| formula | space group | functional | cross-section at the first peak of the S K edge by the Bethe-Salpeter equation [Mb] |
|---|---|---|---|
| (SOF$_3$)(BF$_4$) | R3 | the Bethe-Salpeter equation for an X-ray absorption spectrum (on r2SCAN's bands) | 1.31 |
| SF$_4$ | Fdd2 | the Bethe-Salpeter equation for an X-ray absorption spectrum (on r2SCAN's bands) | 0.72 |
| (SF$_3$)(BF$_4$) | P3 | the Bethe-Salpeter equation for an X-ray absorption spectrum (on r2SCAN's bands) | 1.47 |
| Cu$_2$HgGeSeS$_3$ | Cm | the Bethe-Salpeter equation for an X-ray absorption spectrum (on r2SCAN's bands) | 0.28 |